Task: estimate the HSE06 ΔSCF on r²SCAN geometries result for an In atom (with a share of the trapped electrons; neighbours O at 2.16, 2.20, 2.25 and 2.30 Å; nearest metal Zn at 2.64 Å; 5.22 Å from the defect) at interstitial H (charge -1; as a hydroxyl; nearest metals Ga at 2.5 Å, Ga at 2.6 Å, Zn at 2.6 Å, Ga at 2.8 Å and Zn at 2.9 Å) in amorphous InGaZnO4 generated with a cooling rate of 270 K/ps (remark: not checked against measurements; a learned potential made the glass; it may ionize in a larger cell; metals trap two of the electrons, and in HSE06 such forms are almost never as stable as charge +1; without the cell's charged background, about 0.2 eV higher per unit of positive charge).
Answer: In 3d binding energy relative to the average for indium in the defect-free film -0.83 eV